{"formula": "tetragonal ZrZnGa2", "sg": "P4/mmm", "case": "at 1.5 GPa", "xc": "SG4", "remark": "without LO-TO splitting", "highest Γ-point phonon frequency [1/cm]": 251}
{"formula": "orthorhombic BaRuIrGe2", "sg": "F222", "xc": "PBEsol+U+SOC", "calculated energy band gap [eV]": 0.00}
{"formula": "monoclinic C2HgN2Te2", "sg": "P2_1/c", "xc": "r2SCAN+D3(BJ)", "remark": "doubtful: it relaxed to a cell whose proportions differ from the given one's by over 8%", "lowest Γ-point phonon frequency excluding acoustic modes (imaginary reported as negative) [1/cm]": 20.74}
{"formula": "trigonal Y3As2Bi", "sg": "P-3m1", "case": "-0.8% biaxial strain in the (0001) plane", "xc": "PBEsol", "volume [A^3/atom]": 25.5}
{"formula": "Rb2GeAs2", "sg": "Ibam", "xc": "PBEsol", "remark": "doubtful", "average high-frequency dielectric constant": 6.950, "directionally averaged long-wavelength refractive index": 2.636}
{"formula": "BaSr3Zn2", "sg": "P4mm", "case": "+2% uniaxial strain along [001]", "xc": "r2SCAN+SOC", "density of states N(E) averaged over approximately EF ± 0.2 eV [states/eV per atom]": 0.819, "elastic strain energy [meV/atom]": 1.533, "stress along the uniaxial loading direction (positive for tension) [GPa]": 0.599}
{"formula": "orthorhombic PbYAgS2Se", "sg": "Cmcm", "xc": "CAM-B3LYP", "remark": "without LO-TO splitting", "highest Γ-point phonon frequency [1/cm]": 281}
{"formula": "cubic Ba2ZrGeO6", "sg": "Fm-3m", "xc": "PBEsol", "volume [A^3/atom]": 13.1}
{"formula": "monoclinic TlMgAlI2Br4", "sg": "C2", "xc": "PET-OMAD-S+D3(BJ) (machine-learned potential)", "compression modulus [GPa]": 23}
{"formula": "orthorhombic InGa4N5", "sg": "Imm2", "xc": "PBEsol", "modulus of rigidity (Hill average) [GPa]": 91.95, "polycrystalline Young's modulus (Hill) [GPa]": 234.6, "Poisson's ratio νH in the Hill approximation": 0.276, "empirically predicted hardness HV [GPa]": 13.88, "longitudinal wave velocity of the polycrystalline aggregate [km/s]": 6.832}
{"formula": "orthorhombic ZrTiSi2", "sg": "Amm2", "xc": "HSE06", "remark": "without LO-TO splitting", "highest Γ-point phonon frequency [1/cm]": 440}
{"formula": "hexagonal TiTaAlC", "sg": "P6_3mc", "xc": "HISS+SOC", "density of states N(E) averaged over approximately EF ± 0.2 eV [states/eV per atom]": 0.256}
{"formula": "VFeCoGa", "sg": "F-43m", "case": "+1.6% biaxial strain in the (001) plane", "xc": "r2SCAN", "remark": "doubtful; without LO-TO splitting", "highest Γ-point phonon frequency [1/cm]": 262}
{"formula": "orthorhombic V2WSi6", "sg": "C222", "xc": "rSCAN", "density of states N(E) averaged over approximately EF ± 0.2 eV [states/eV per atom]": 0.421}
{"formula": "tetragonal CaPd2GeSi", "sg": "I4mm", "xc": "r2SCAN", "heat of formation [eV per atom]": -0.78}
{"formula": "trigonal ZrSeTe", "sg": "P-3m1", "xc": "optB88-vdW", "density of states N(E) averaged over approximately EF ± 0.2 eV [states/eV per atom]": 0.270}